BaGa2Si2 [Cmcm], (100) surface, 4.3 Å film by DFT (LDA) (remark: doubtful: it includes the strain energy of another functional's geometry) => surface energy γ 0.9 J/m^2
Ti3ZnN [Cmcm], Cu substituting for Zn, 25% Cu by DFT (r2SCAN) => length of lattice vector a 3.058 Å, lattice parameter b 10.61 Å, unit-cell parameter c 8.258 Å, average distance from the impurity site to the 8 nearest atoms 2.663 Å, change in cell volume per atom -0.822 %
TaMoNiAl [F-43m] by r2SCAN+rVV10 => mean density of states in a window of roughly ±0.2 eV centred on E$_F$ 0.330 states/eV per atom, mean magnitude of the group velocity on the Fermi surface 2.279 10⁵ m/s
orthorhombic Ba$_6$Mg$_2$In [No. 69], neutral vacant Ba site ($\mathrm{Va_{Ba}}$) (next to 9 Ba, 2 In and 2 Mg), 27-atom supercell by r2SCAN+SOC => mean density of states in a window of roughly ±0.4 eV centred on E$_F$ 1.064 states/eV per atom
In6N3PAs2 [P31m], (10-10) surface, 11.5 Å film by DFT (r2SCAN) => average nearest-neighbor distance ⟨d$_{NN}$⟩ 2.246 Å, film thickness measured between the outermost atomic centers 11.07 Å, shortest interatomic distance d$_{min}$ 2.065 Å
orthorhombic SrFeGa$_4$ [No. 51], Ge-for-Ga substitution ($\mathrm{Ge_{Ga}}$) (4-fold site), site fraction 1/16 by PET-OMat-S (machine-learned potential) (remark: doubtful: a label or description may not fit the structure that was computed) => substitution energy 0.0 eV
orthorhombic La$_2$SnO$_5$ [No. 55] by DFT-PBEsol => cell volume per atom 13 Å3/atom
tetragonal FeCu$_2$Al$_4$ [No. 139], (101)-oriented surface, t$_{film}$ = 11.5 Å by DFT (r2SCAN) => mean density of states in a window of roughly ±0.2 eV centred on E$_F$ 0.434 states/eV per atom
triclinic YBi$_2$ScO$_6$ [No. 1] by SevenNet-0 (machine-learned potential) => transverse elastic wave velocity in the polycrystal 2.305 km s⁻¹, elastic Debye temperature θ$_D$ 308.9 K
ScAuGa [P-6m2], neutral Au-on-Ga antisite, 36-atom cell by HSE12 (remark: doubtful) => mean density of states in a window of roughly ±0.4 eV centred on E$_F$ 0.253 states/eV per atom
orthorhombic Ca$_2$PtPdSn$_4$ [No. 38] by DFT (LDA) => mean density of states in a window of roughly ±0.4 eV centred on E$_F$ 0.356 states/eV per atom
hexagonal Sr$_2$Cu$_3$Al$_6$ [No. 189], (10-10)-oriented surface, t$_{film}$ = 6.7 Å by HSEsol+SOC (remark: doubtful) => mean density of states in a window of roughly ±0.2 eV centred on E$_F$ 0.275 states/eV per atom